| Crystal | Space group | System | Method | Remark | Result |
|---|---|---|---|---|---|
| Hf$_{2}$NiCu$_{3}$Ga$_{2}$(11$\bar{2}$0) | P3m1 | 10.3 Å thick | HSE06 | doubtful: it includes the strain energy of another functional's geometry | surface energy per unit area 1.96 J m-2 |
| AcZn$_{2}$VN$_{4}$(100) | I$\bar{4}$2m | 8.0 Å thick | BEEF-vdW | - | computed min. direct gap 0.691 eV |
| Hf$_{2}$Zr$_{2}$SnS$_{10}$ | P$\bar{1}$ | neutral S vacancy defect (Vac$_\text{S}$) (next to 2 Hf and 1 Zr), 30-atom host supercell | LDA | - | computed max. energy gap near E$_{F}$ 0.404 eV; computed gap between the highest occupied and lowest unoccupied levels 0.039 eV |
| CsAuCdSe2 | C2/m | neutral Cd-on-Au antisite, 30-atom cell, from the pure elements | r²SCAN | - | E$_{f}$ 0.86 eV |